Simulation summary

Calculations on the gas-phase reaction YFCl2 → YCl2 + F with PBE0-D3(BJ) yield a Y-F distance to the leaving ligand in the reactant of 1.962 Å, a total Wiberg-Mayer bond order to the leaving ligand of 0.81, a relaxed force constant of the bond that breaks of 327 N/m, a Bader charge on the leaving ligand in the reactant of -0.75 e and an electronic dissociation energy to unrelaxed fragments of 649 kJ/mol.